Task: estimate the rev-vdW-DF2 result for B absorbed interstitially just beneath the NiSi(010) surface with Ni/Si termination (b<a<c axes, B at 1.7 atoms per nm², lowest-energy site in the 0–2.15 Å depth range) (remark: a host atom moved far off its site; metastable, as a structure with a displaced host atom lies over 1 eV lower).
Answer: smallest of the three boron vibration frequencies in the rigid-lattice approximation 491 1/cm, middle of the three vibrational frequencies of B (host atoms fixed) 540 1/cm and largest of the three boron vibration frequencies in the rigid-lattice approximation 581 1/cm